Simulation summary

At the mBEEF level, the (100) facet of TiIrCoGe in I-4m2 (3.8 Å film) (remark: doubtful: it includes the strain energy of another functional's geometry) shows a surface energy of 2.0 J/m2. At the HSE level, Ag$_{2}$BaFeV$_{2}$O$_{8}$ in P-3m1 shows a largest spin moment on one atom of 3.652 μB.